Task: estimate the r2SCAN result for the Mg-Hf-Zn-Ga compound MgHfZnGa (Pmmm, no. 47) (remark: without LO-TO splitting).
Answer: highest Γ-point phonon frequency 299 cm^-1